1. monoclinic ZnGaAlS2O2 [C2], +1% biaxial strain parallel to (001): MACE-MPA-0 (machine-learned potential) average volume per atom 17.0 Å3/atom
2. tetragonal Bi2O2Te [I4/mmm], (110) in-plane biaxial strain of +1.6%, no out-of-plane cell relaxation: HSE06 lowest ω_opt(Γ) (< 0 if imaginary) -36.18 cm^-1
3. tetragonal Li2TlGaTe4 [I-4]: r2SCAN+D4 (remark: doubtful: it includes the strain energy of another functional's geometry) formation enthalpy -0.63 eV atom⁻¹
4. tetragonal HfTaIn4 [P4/mmm]: BLYP average volume per atom 24.2 Å3/atom
5. tetragonal Mg4PtCu [I422]: r2SCAN+D3(BJ)-ATM+SOC formation enthalpy -0.41 eV atom⁻¹
6. La2Cu2GeAl [P-6m2]: HSEsol density of states within about 0.2 eV of the Fermi energy 0.403 states/eV per atom
7. cubic Rb6OTe2 [Fm-3m], lattice parameters set to Cs6OTe2 values: N12 (remark: doubtful) average high-frequency dielectric constant 4.250, polarization-averaged long-wavelength refractive index 2.061
8. w-BN [P63mc]: PBEsol on HSE06 bands+SOC μ_h (⊥ c, 300 K) 561.9 cm²/Vs, hole mobility μ_h along [001] at 300 K 349.3 cm²/Vs, longitudinal hole mobility μ_h (along the stress, T = 300 K) 561.9 cm²/Vs, average hole mobility perpendicular to the stress at 300 K 455.6 cm²/Vs; vs lab value: BN (cubic, F-43m): hole mobility = 500 cm²/(V s) (300 K), hole mobility = 500 cm²/(V s) (300 K, p-type, acceptor concentration 5e18 cm-3)
9. rhombohedral Rh2Cu3 [R-3m]: HSE06 stiffness matrix element C33 284.8 GPa, stiffness matrix element C44 61.96 GPa, isotropic Poisson ratio (VRH) 0.301, longitudinal sound speed in the polycrystalline material 5.282 km s⁻¹, speed of sound (shear waves, polycrystal) 2.816 km s⁻¹, Debye temperature from elastic constants 401.0 K
10. trigonal In2AlNAs2 [P3m1]: LDA (remark: doubtful: it includes the strain energy of another functional's geometry) formation enthalpy -0.11 eV atom⁻¹
11. orthorhombic Sr3Zn4 [Immm]: HSE06 calculated E_g 0.00 eV
12. tetragonal Ca6MgCd3Al2 [I4mm]: optB86b-vdW (remark: doubtful: it includes the strain energy of another functional's geometry) formation enthalpy -0.30 eV atom⁻¹